Computed values

Calculations on tetragonal ordered Hf0.5Ti0.5 (space group P4/mmm) with PBEsol yield a volume of 19.0 Å³/atom.